DFT results

At the r²SCAN+U level, Cu10MgO26P6 in P-1 shows an EFG tensor eigenvalue V_zz for Mg of 5.32 ×10²¹ V/m², a η_Q(Mg) of 0.25, a Mg quadrupolar coupling magnitude of 25.6 MHz and a highest ν_NQR(Mg) of 7.59 MHz.
According to r²SCAN+U+rVV10, Na2CuPdBr6 in P21/c has an EFG tensor eigenvalue V_zz for Na of -0.24 ×10²¹ V/m², a η_Q(Na) of 0.99, a Na quadrupolar coupling magnitude of 0.602 MHz, a highest ν_NQR(Na) of 0.347 MHz, an EFG tensor eigenvalue V_zz for Cu of -1.92 ×10²¹ V/m² and a η_Q(Cu) of 0.31.
At the r2SCAN level, BaLi2GeS4 in I-42m shows an EFG tensor eigenvalue V_zz for S of 14.0 ×10²¹ V/m², a η_Q(S) of 0.07, a S quadrupolar coupling magnitude of 23.5 MHz and a highest ν_NQR(S) of 11.8 MHz.
At the r2SCAN level, Al2FeMn in Pmmm shows an EFG tensor eigenvalue V_zz for Mn of 2.47 ×10²¹ V/m², a η_Q(Mn) of 0.05, a Mn quadrupolar coupling magnitude of 19.7 MHz, a highest ν_NQR(Mn) of 5.91 MHz, an EFG tensor eigenvalue V_zz for Fe of -2.49 ×10²¹ V/m² and a η_Q(Fe) of 0.11.
At the r²SCAN+U level, KMnCl3·2H2O in P-1 shows an EFG tensor eigenvalue V_zz for K of 0.83 ×10²¹ V/m², a η_Q(K) of 0.79, a K quadrupolar coupling magnitude of 1.22 MHz, a highest ν_NQR(K) of 0.668 MHz, an EFG tensor eigenvalue V_zz for Mn of -1.68 ×10²¹ V/m² and a η_Q(Mn) of 0.34.
At the r²SCAN+rVV10 level, PdLaSb in P63/mmc shows an EFG tensor eigenvalue V_zz for Pd of 14.9 ×10²¹ V/m², a η_Q(Pd) of 0.00, a Pd quadrupolar coupling magnitude of 238 MHz, a highest ν_NQR(Pd) of 71.5 MHz, an EFG tensor eigenvalue V_zz for Sb of -9.71 ×10²¹ V/m² and a η_Q(Sb) of 0.00.
At the r2SCAN level, In2MgSc3 in C2/m shows an EFG tensor eigenvalue V_zz for Mg of -0.08 ×10²¹ V/m², a η_Q(Mg) of 0.54, a Mg quadrupolar coupling magnitude of 0.379 MHz and a highest ν_NQR(Mg) of 0.108 MHz.
At the r2SCAN level, PbPd6Sc in P4/mmm shows an EFG tensor eigenvalue V_zz for Sc of 0.22 ×10²¹ V/m², a η_Q(Sc) of 0.00, a Sc quadrupolar coupling magnitude of 1.16 MHz, a highest ν_NQR(Sc) of 0.248 MHz, an EFG tensor eigenvalue V_zz for Pb of 2.93 ×10²¹ V/m² and a η_Q(Pb) of 0.00.
According to r²SCAN+U, UCr2O6 in P-31m has an EFG tensor eigenvalue V_zz for Cr of -0.021 ×10²¹ V/m², a η_Q(Cr) of 0.00, a Cr quadrupolar coupling magnitude of 0.076 MHz, a highest ν_NQR(Cr) of 0.038 MHz, an EFG tensor eigenvalue V_zz for O of -5.11 ×10²¹ V/m² and a η_Q(O) of 0.50.
At the r2SCAN level, Ni2LaSbP in P4/nmm shows an EFG tensor eigenvalue V_zz for La of -3.54 ×10²¹ V/m², a η_Q(La) of 0.00, a La quadrupolar coupling magnitude of 17.6 MHz, a highest ν_NQR(La) of 3.78 MHz, an EFG tensor eigenvalue V_zz for Sb of 5.76 ×10²¹ V/m² and a η_Q(Sb) of 0.00.
At the r2SCAN level, ZnPt3La3 in Cmcm shows an EFG tensor eigenvalue V_zz for Zn of 10.2 ×10²¹ V/m², a η_Q(Zn) of 0.24, a Zn quadrupolar coupling magnitude of 30.0 MHz and a highest ν_NQR(Zn) of 8.91 MHz.
According to r2SCAN, SnGaAuPdBa in P4/nmm has an EFG tensor eigenvalue V_zz for Pd of 3.44 ×10²¹ V/m², a η_Q(Pd) of 0.00, a Pd quadrupolar coupling magnitude of 55.0 MHz, a highest ν_NQR(Pd) of 16.5 MHz, an EFG tensor eigenvalue V_zz for Ga of -2.75 ×10²¹ V/m² and a η_Q(Ga) of 0.00.
At the r2SCAN level, CuPd14Cr in P4/mmm shows an EFG tensor eigenvalue V_zz for Cr of 1.06 ×10²¹ V/m², a η_Q(Cr) of 0.00, a Cr quadrupolar coupling magnitude of 3.84 MHz, a highest ν_NQR(Cr) of 1.92 MHz, an EFG tensor eigenvalue V_zz for Cu of 0.84 ×10²¹ V/m² and a η_Q(Cu) of 0.00.
At the r²SCAN+rVV10 level, FeC6O2N6H8 in C2/m shows an EFG tensor eigenvalue V_zz for Fe of 18.6 ×10²¹ V/m², a η_Q(Fe) of 0.11, an EFG tensor eigenvalue V_zz for O of -17.1 ×10²¹ V/m², a η_Q(O) of 0.77, an O quadrupolar coupling magnitude of 10.6 MHz and a highest ν_NQR(O) of 2.91 MHz.
According to r²SCAN+rVV10, OsNaCl5 in C2/c has an EFG tensor eigenvalue V_zz for Na of -0.64 ×10²¹ V/m², a η_Q(Na) of 0.82, a Na quadrupolar coupling magnitude of 1.60 MHz and a highest ν_NQR(Na) of 0.886 MHz.
At the r2SCAN level, NaKS2O7 in P-1 shows an EFG tensor eigenvalue V_zz for K of -1.64 ×10²¹ V/m², a η_Q(K) of 0.66, a K quadrupolar coupling magnitude of 2.38 MHz, a highest ν_NQR(K) of 1.28 MHz, an EFG tensor eigenvalue V_zz for Na of 1.09 ×10²¹ V/m² and a η_Q(Na) of 0.89.
At the r2SCAN level, Cu3PSe4 in P-43m shows an EFG tensor eigenvalue V_zz for Cu of 4.40 ×10²¹ V/m², a η_Q(Cu) of 0.00, a Cu quadrupolar coupling magnitude of 23.4 MHz, a highest ν_NQR(Cu) of 11.7 MHz, an EFG tensor eigenvalue V_zz for P of 0.00 ×10²¹ V/m² and an EFG tensor eigenvalue V_zz for Se of 43.3 ×10²¹ V/m².
At the r²SCAN+U+rVV10 level, FeTlNaBr5 in C2/c shows an EFG tensor eigenvalue V_zz for Fe of -1.60 ×10²¹ V/m² and a η_Q(Fe) of 0.74.
According to r2SCAN, Cu2LaGeN in Cmcm has an EFG tensor eigenvalue V_zz for N of 5.55 ×10²¹ V/m², a η_Q(N) of 0.25, a N quadrupolar coupling magnitude of 2.74 MHz and a highest ν_NQR(N) of 2.23 MHz.
At the r²SCAN+rVV10 level, MgRb2GeTe4 in I-42m shows an EFG tensor eigenvalue V_zz for Rb of 5.20 ×10²¹ V/m², a η_Q(Rb) of 0.33, a Rb quadrupolar coupling magnitude of 16.8 MHz, a highest ν_NQR(Rb) of 8.55 MHz, an EFG tensor eigenvalue V_zz for Mg of -0.66 ×10²¹ V/m² and a η_Q(Mg) of 0.00.
At the r2SCAN level, TaRhB in Cmcm shows an EFG tensor eigenvalue V_zz for B of 0.21 ×10²¹ V/m², a η_Q(B) of 0.75, a B quadrupolar coupling magnitude of 0.207 MHz and a highest ν_NQR(B) of 0.113 MHz.
According to r2SCAN, CaHfZrIr2 in I-4m2 has an EFG tensor eigenvalue V_zz for Ca of 1.47 ×10²¹ V/m², a η_Q(Ca) of 0.00, a Ca quadrupolar coupling magnitude of 1.45 MHz, a highest ν_NQR(Ca) of 0.311 MHz, an EFG tensor eigenvalue V_zz for Hf of 15.9 ×10²¹ V/m² and a η_Q(Hf) of 0.00.
At the r2SCAN level, AgPd5Mg4 in P4/mmm shows an EFG tensor eigenvalue V_zz for Ag of 0.89 ×10²¹ V/m² and a η_Q(Ag) of 0.00.
At the r2SCAN level, Cu2GeSiAs4 in I-4 shows an EFG tensor eigenvalue V_zz for As of 11.8 ×10²¹ V/m², a η_Q(As) of 0.96, an As quadrupolar coupling magnitude of 88.8 MHz and a highest ν_NQR(As) of 50.8 MHz.